[HSE06] Ca2Au2PSb (space group P3m1), at 3 GPa: minimum optical phonon frequency ω_min at the Γ point (imaginary modes negative) = 55.46 cm^-1